compound; symmetry; case; method; remark; result; measured
Ge6 Si5 Sn1; Cm; -; vdW-DF-cx; -; volume per atom 22.8 Å³/atom; -
Pd3As2Se2; C2/m; -; PBEsol; -; volume per atom 18.2 Å³/atom; -
Hf1 N3 Nb2; P-3m1; -; SevenNet-l3i5 (machine-learned potential); -; ΔHf -1.22 eV per atom; -
Mo1 Nb1 S2 Se2; P3m1; -1.5% strain applied along the [1-100] axis; PBE+D3(BJ); -; theoretical electronic band gap 0.00 eV; -
Br1 Cs2 I1 O6; Cm; -1% isotropic strain within the (001) plane; PBEsol; -; theoretical electronic band gap 3.03 eV; -
fcc Fe; -; -; PBE; not the ground state; "second-order elastic constant C12 150.9 GPa; second-order elastic constant C44 185.4 GPa; largest atomic spin magnetic moment 1.056 μB"; C12 122 GPa (fcc, 1428 K), C44 77 GPa (fcc, 1428 K), ordered moment 0.7 μB (γ, for Fe, neutron diffraction)
Ba1 Bi1 Na1 O6 Ti1; F-43m; -; r2SCAN; doubtful; directionally averaged hole effective mass (harmonic mean) 1.327 m_e; -
Ga3 Ge1; C2/m; -; PBE; -; DOS within ~0.2 eV of EF 0.412 states/eV per atom; -